strontium indium nitride Sr6In2N [Fm-3m] by r2SCAN => imaginary dielectric function ε_2 (interband only) at 0.5 eV 15, imaginary dielectric function ε_2 (interband only) at 0.75 eV 4.3, imaginary dielectric function ε_2 (interband only) at 1 eV 2.8, imaginary dielectric function ε_2 (interband only) at 1.25 eV 6.0, imaginary dielectric function ε_2 (interband only) at 1.5 eV 11, imaginary dielectric function ε_2 (interband only) at 2 eV 12
Hf2Ru5SiB2 [P4/mbm] by r2SCAN => Ru–B nearest-neighbor distance 2.20 Å, Ru–Si nearest-neighbor distance 2.55 Å, Hf–B nearest-neighbor distance 2.62 Å
V-Pt compound V7Pt [I4/mmm] by r2SCAN => formation energy from the elements -0.27 eV/atom
ScZr3Ru4 [Pmmm] by r2SCAN => imaginary dielectric function ε_2 (interband only) at 3 eV 20, imaginary dielectric function ε_2 (interband only) at 5 eV 13
ordered CuIn1.5Ga4.5 [Immm] by r2SCAN => imaginary dielectric function ε_2 (interband only) at 0.5 eV 218, imaginary dielectric function ε_2 (interband only) at 0.75 eV 130, imaginary dielectric function ε_2 (interband only) at 1 eV 96, imaginary dielectric function ε_2 (interband only) at 1.25 eV 64, imaginary dielectric function ε_2 (interband only) at 1.5 eV 57, imaginary dielectric function ε_2 (interband only) at 2 eV 30
barium metaniobate (BaNb2O6) [C2/m] by r2SCAN => electron effective mass along b 0.60 m0, electron effective mass at 6° from the normal to the bc plane 1.6 m0, electron effective mass m_e* at 6° from c 7.7 m0
Hf-Rh-Pt compound Hf2RhPt9 [P4/mmm] by r2SCAN => average net Bader charge per Hf atom 2.00 e, average net Bader charge per Rh atom 0.27 e, average net Bader charge per Pt atom -0.47 e
Hf4TiIn [C2/m] by r2SCAN => Ti-site μ_spin magnitude (incl. SOC) 0.79 μ_B, total spin mag. moment incl. SO coupling 0.74 μB per formula unit
nickel zirconium antimonide Ni2ZrSb [P6_3/mmc] by r2SCAN => imaginary dielectric function ε_2 (interband only) at 3 eV 17, imaginary dielectric function ε_2 (interband only) at 5 eV 12
SrCuO2(O2) [P-1] by r2SCAN => bulk/shear modulus ratio 2.40, v_l 4.60 km s⁻¹, shear-wave speed c_s 2.38 km s⁻¹, average sound speed v_avg 2.67 km s⁻¹, Debye temperature 336 K, κ_L,min 0.93 W/(m K)
AgBiP2Se6 [R-3] by r²SCAN+rVV10 => principal EFG component V_zz at the Ag site -0.017 ×10²¹ V/m², η of the EFG at Ag 0.00, principal EFG component V_zz at the Bi site 0.37 ×10²¹ V/m², η of the EFG at Bi 0.00, Bi quadrupolar coupling magnitude 3.74 MHz, Bi NQR frequency ν_NQR (highest line) 0.623 MHz
calcium rhodium iridium silicide Ca2RhIrSi2 [Ibam] by r2SCAN => ρ × λ (worst axis) 24.2 ×10⁻¹⁶ Ω m²